| Formula | Symmetry | System | Theory | IP [eV] | lab value |
|---|---|---|---|---|---|
| Bi2(SO4)3 | C2/c | (001) surface, ending in Bi over O, from the bulk band edges | DFT-HSE06 | 8.14 | - |
| AgO$_8$W$_2$Y | C2/m | (11$\bar{1}$)-oriented surface, terminated by a half-occupied layer of O over a half-occupied layer of O and Ag, from the bulk band edges | DFT-r2SCAN | 7.74 | - |
| PbTiO3 | P2/c | (100) surface, ending in half a plane of Pb over O, from the bulk band edges | DFT-HSE06 | 5.48 | PbTiO3 (P4mm): ionisation energy = 6.9 eV (valence band maximum relative to vacuum) |
| copper metaborate B$_2$CuO$_4$ | - | (110)-oriented surface, terminated by O over B, from the bulk band edges | DFT-HSE06 | 8.74 | - |
| Cu$_2$O$_5$Y$_2$ | Pnma | (010)-oriented surface, terminated by Y over 2 O, from the bulk band edges | DFT-HSE06 | 4.40 | - |
| O$_{19}$Y$_2$Zr$_8$ | P$\bar{4}$m2 | (001)-oriented surface, terminated by O over Y, from the bulk band edges | DFT-HSE06 | 8.57 | - |
| Al$_6$O$_{11}$Sr$_2$ | Pnnm | (010)-oriented surface, terminated by Sr over SrO$_2$, from the bulk band edges | DFT-HSE06 | 5.26 | - |
| MnO$_3$Si clinopyroxene | - | (100)-oriented surface, terminated by a half-occupied layer of Mn over 2 O, from the bulk band edges | r2SCAN+U | 3.94 | - |
| Ge$_2$HfO$_6$ | C2/c | (100)-oriented surface, terminated by O over Ge, O and O, from the bulk band edges | DFT-HSE06 | 9.42 | - |
| In$_2$Se$_5$ | I4/m | (101)-oriented surface, terminated by Se over In, Se and Se, from the bulk band edges | r2SCAN+rVV10 | 5.86 | - |
| Sr3Ti2O5F4 | I4/mmm | (101) surface, ending in half a plane of Sr over O, from the bulk band edges | DFT-r2SCAN | 4.60 | - |
| C4H10N2O10Zn | C2/c | (001) surface, ending in 2 O over O, N and Zn, from the bulk band edges | r2SCAN+rVV10 | 7.95 | - |
| MgSnP2 | I-42d | (101) surface, ending in half a plane of P over Mg, P and Sn, from the bulk band edges | DFT-r2SCAN | 4.99 | - |
| Ba2HfSnO6 | Fm-3m | (311) surface, ending in half a plane of Sn over BaO3, from the bulk band edges | DFT-HSE06 | 6.46 | - |
| Ba$_2$Cl$_7$Gd | P2$_1$/c | (010)-oriented surface, terminated by Ba over Cl and Cl, from the bulk band edges | r2SCAN+rVV10 | 6.56 | - |
| Sr2PtHfO6 | P21/c | (001) surface, ending in Sr2O2 over 2 O, from the bulk band edges | DFT-HSE06 | 4.13 | - |